{"formula": "CaPd4As2", "sg": "P42/mnm", "xc": "DFT (r2SCAN)", "reflectivity at 450 nm [%]": 48, "reflectivity at 550 nm [%]": 55, "reflectivity at 633 nm [%]": 60, "reflectivity at 650 nm [%]": 60}
{"formula": "Y2Cu7Ga3", "sg": "P2/m, #10", "xc": "DFT (r2SCAN)", "reflectivity at 450 nm [%]": 43, "reflectivity at 550 nm [%]": 46, "reflectivity at 633 nm [%]": 64, "reflectivity at 650 nm [%]": 67}
{"formula": "Fe8Ir", "sg": "I4/mmm, #139", "xc": "DFT (r2SCAN)", "reflectivity at 450 nm [%]": 51, "reflectivity at 550 nm [%]": 53, "reflectivity at 633 nm [%]": 56, "reflectivity at 650 nm [%]": 56}
{"formula": "SrPtBi", "sg": "Pnma", "xc": "r²SCAN+rVV10", "reflectivity at 450 nm [%]": 44, "reflectivity at 550 nm [%]": 43, "reflectivity at 633 nm [%]": 44, "reflectivity at 650 nm [%]": 45}
{"formula": "SrAg2As2", "sg": "P4/nmm", "xc": "DFT (r2SCAN)", "reflectivity at 450 nm [%]": 36, "reflectivity at 550 nm [%]": 34, "reflectivity at 633 nm [%]": 32, "reflectivity at 650 nm [%]": 35}
{"formula": "SrIrBN", "sg": "P4/nmm, #129", "xc": "DFT (r2SCAN)", "reflectivity at 450 nm [%]": 50, "reflectivity at 550 nm [%]": 58, "reflectivity at 633 nm [%]": 51, "reflectivity at 650 nm [%]": 50}
{"formula": "Ce4FeBi2", "sg": "I4/mmm, #139", "xc": "r²SCAN+rVV10", "reflectivity at 450 nm [%]": 47, "reflectivity at 550 nm [%]": 46, "reflectivity at 633 nm [%]": 43, "reflectivity at 650 nm [%]": 43}
{"formula": "CaAu2P4", "sg": "Fddd, #70", "xc": "DFT (r2SCAN)", "reflectivity at 450 nm [%]": 38, "reflectivity at 550 nm [%]": 40, "reflectivity at 633 nm [%]": 38, "reflectivity at 650 nm [%]": 38}
{"formula": "Zr4NbNi4P4", "sg": "I4/m", "xc": "DFT (r2SCAN)", "reflectivity at 450 nm [%]": 44, "reflectivity at 550 nm [%]": 44, "reflectivity at 633 nm [%]": 50, "reflectivity at 650 nm [%]": 51}
{"formula": "Y2ZrAg", "sg": "P4/mmm, #123", "xc": "DFT (r2SCAN)", "reflectivity at 450 nm [%]": 54, "reflectivity at 550 nm [%]": 57, "reflectivity at 633 nm [%]": 60, "reflectivity at 650 nm [%]": 60}
{"formula": "Ca2ZrPt7P3", "sg": "I-4m2, #119", "xc": "DFT (r2SCAN)", "reflectivity at 450 nm [%]": 46, "reflectivity at 550 nm [%]": 51, "reflectivity at 633 nm [%]": 52, "reflectivity at 650 nm [%]": 53}
{"formula": "Mg3Ni2", "sg": "R-3, #148", "xc": "DFT (r2SCAN)", "reflectivity at 450 nm [%]": 62, "reflectivity at 550 nm [%]": 56, "reflectivity at 633 nm [%]": 61, "reflectivity at 650 nm [%]": 62}